surface reaction SiHCl3(ad) → SiCl3(ad) + H(ad) on the Si termination of C54-TiSi2(111) in the presence of 5.9 preadsorbed I atoms per nm², periodic surface cell of 1.36 square nanometres
functional: r2SCAN+rVV10//rev-vdW-DF2
remark: the same calculation in rev-vdW-DF2 missed its lab check on clean surfaces' barriers; the layer has a lower arrangement that the search missed; the barrier may be too high, as the path starts above the reactants' lowest state; the surface itself rearranges; the layer rearranges into a higher form than its reference, and a lower one may exist
activation energy from the adsorbed reactant: 1.52 eV
apparent activation barrier, referenced to the gas-phase reactant: 1.18 eV

C (Fd-3m), point defect Pt_{C}, lowest-energy configuration for each charge state
functional: HSE06 hybrid DFT
lowest principal value of the elastic dipole tensor for q = +1, EF = E_VBM (positive = expansive): 35.6 eV
middle principal elastic dipole moment at charge +1, Fermi level at VBM (sign convention: positive expands the crystal): 35.6 eV
highest elastic dipole principal value for the defect with charge +1, Fermi level at the top of the valence band (expansion positive): 48.8 eV